Computed values

Within PET-OMat-S (machine-learned potential), MgRhNiIn (F-43m) is found to have an average volume per atom of 15.5 Å^3/atom.
Within r²SCAN+rVV10, the V(Ge)× defect (site 1 of 4) in ordered Sn0.2Ge0.8S0.8Se0.2 (#8) (30-atom simulation cell) is found to have a calculated electronic gap between occupied and empty levels of 0.025 eV.
The V(Cu)× defect in Sr2CaCu2 (#127) (30-atom supercell, elemental reference states) was studied in MACE-MPA-0 (machine-learned potential), where its energy of formation equals 0.37 eV.
Within r2SCAN, the Al(Zn) defect in Mg3Cu2Zn2P4 (#164) (on 1 of 8 sublattice sites) is found to have a ΔE_sub of 0.42 eV.
The Ni(Co) defect (site 4 of 5) in IrCo9 (#187) (11.1% Ni-doped) was studied in HSE06 (remark: doubtful: the cell isn't fully relaxed), where its D(E) averaged from about 0.4 eV below to about 0.4 eV above EF equals 0.404 states/eV per atom, its spin polarisation of the electronic states near the Fermi level equals -26.11 %, its M_tot per cell equals 16.81 μB and its highest spin magnetic moment among all atomic sites equals 2.203 μB.
ordered HfAs0.5P0.5 (#166) was studied in r²SCAN-L, where its D(E) averaged from about 0.2 eV below to about 0.2 eV above EF equals 0.399 states/eV per atom and its ⟨vF⟩ equals 5.692 10⁵ m/s.
The (100) facet of CaCuAl (#139) (t_film = 6.5 Å) was studied in r2SCAN (remark: doubtful), where its D(E) averaged from about 0.2 eV below to about 0.2 eV above EF equals 0.348 states/eV per atom.
Within PBEsol, Al3B2As5 (#44) (remark: without LO-TO splitting) is found to have a maximum zone-center phonon frequency (no LO-TO splitting) of 602 cm⁻¹.
Within r2SCAN, CaRh2GeP (#107) is found to have a D(E) averaged from about 0.2 eV below to about 0.2 eV above EF of 0.499 states/eV per atom.
Within PBEsol, a neutral Sn-on-Ti antisite in a sheet of SnTiO3 (30-atom cell) is found to have an ionization potential of 5.48 eV.
Within PBEsol+SOC, the (010) surface of FePt3Ni4 (Immm) (3.7 Å film) (remark: doubtful: it includes the strain energy of another functional's geometry) is found to have an E_surf of 2.44 J m-2.
The Sn(Ta) defect in TaZnAl2 (#123) (on 1 of 8 sublattice sites) was studied in HSE06, where its D(E) averaged from about 0.4 eV below to about 0.4 eV above EF equals 0.318 states/eV per atom.
Within PBEsol, V2Cr2GaSe8 (#44) is found to have a magnetic moment of 0.38 μB per atom.
Within r²SCAN+rVV10, the W(Mo) defect (site 1 of 3) in Mo3VS3Te5 (#1) (on 1 of 6 sublattice sites) is found to have a D(E) averaged from about 0.4 eV below to about 0.4 eV above EF of 0.311 states/eV per atom.
Within r2SCAN, Na2SrCoO4 (#82) is found to have an average volume per atom of 13.2 Å^3/atom.
Within r2SCAN, a neutral Sb-on-Co antisite (4-fold site) in MgCo6SbAs3 (P-6m2) (33-atom cell, from the pure elements) is found to have an energy of formation of 3.52 eV.